First-principles data

CaSnSe2 (#123) was studied in r2SCAN+rVV10, where its formation energy from the elements equals -1.4 eV/atom.
RbPbIO6 (#182) was studied in r2SCANh, where its formation energy from the elements equals -0.8 eV/atom.
K3ScV2O8 (#164) was studied in PBEsol, where its formation energy from the elements equals -2.6 eV/atom.
zinc-blende BP (F-43m) was studied in r2SCAN+rVV10, where its formation energy from the elements equals -0.5 eV/atom. Experimentally, it has a formation enthalpy of -115.5 kJ/mol (cubic, 298 K).
ScCoRu (#74) was studied in r²SCAN, where its formation energy from the elements equals -0.3 eV/atom.
Ca8Fe5Al3O20 (#1) was studied in r2SCAN+U, where its formation energy from the elements equals -2.8 eV/atom.
Within r²SCAN, Sc8C2N3 (#12) is found to have a formation energy from the elements of -1.3 eV/atom.
Fe2Ni3 (#12) was studied in r²SCAN, where its formation energy from the elements equals -0.1 eV/atom.